formula; system; method; remark; relative energy ΔE of the reactant complex (free gas + empty glass = 0) [eV]
amorphous hydrogenated silicon carbonitride (a-SiCN:H) containing 39 at.% hydrogen (Si₃₆N₂₂C₂₈H₅₄ model); reaction Si-N + HF → Si-F + H-N of one molecule with one Si-N bond, single site picked for low TS energy, d(Si–N) = 1.76 Å, attacked Si coordination 1 H + 1 N + 2 C, leaving N coordination 3 Si, ∠Si–N–Si = 106° and 117° from that bond; r²SCAN+rVV10; "not checked against measurements; the glass is a bond-switching model"; -0.50